* Sr2Cr3As2O2 [I4/mmm, No. 139], spins alternating (100) planes: DFT-PBEsol magnetic moment 0.00 μB per atom
* TiTaCo3Ir [R3m, No. 160]: DFT-PBEsol magnetic moment 0.18 μB per atom
* MgNi5 [P-62m]: DFT (LDA) magnetic moment 0.30 μB per atom
* CuCrO4 [Cmcm, No. 63], +1.6% uniaxial strain along [100]: DFT-HSE06 magnetic moment 0.17 μB per atom
* CrPt [Pmma], -3% biaxial strain in the (001) plane: DFT-PBEsol magnetic moment 0.00 μB per atom
* FeB-type MnB, -0.75% biaxial strain in the (010) plane: DFT-PBEsol magnetic moment 0.85 μB per atom [lab value: unstrained MnB (Pnma): saturation moment per atom = 0.97 μB (0 K)]
* TaOsAgO6 [P312], +2% biaxial strain in the (0001) plane: DFT (LDA) magnetic moment 0.06 μB per atom
* Li2BaCrO4 [I-42m, No. 121], spins parallel: r2SCAN+SOC magnetic moment 0.25 μB per atom
* Co4Ni [Immm, No. 71], +0.8% biaxial strain in the (100) plane: DFT-r2SCAN magnetic moment 1.61 μB per atom
* CuAl2-type FeGe2: DFT-PBEsol magnetic moment 0.35 μB per atom
* NaLiCuF6 [P-31c, No. 163]: OFR2 magnetic moment 0.11 μB per atom
* PuOs2 [Fd-3m, No. 227]: optB88-vdW+SOC magnetic moment 1.26 μB per atom
* FeIr2Co [Pmmn, No. 59], +1% biaxial strain in the (001) plane: DFT-r2SCAN magnetic moment 1.04 μB per atom
* MnFe4Co4Ni [P4mm, No. 99], -1.5% uniaxial strain along [110]: DFT-PBEsol magnetic moment 1.25 μB per atom
* UAgSn [P63/mmc, No. 194]: WC magnetic moment 0.91 μB per atom
* CuV3O8 [C2/m, No. 12]: DFT-PBEsol (remark: doubtful: the result may have an error that comes from the set-up or the analysis) magnetic moment 0.00 μB per atom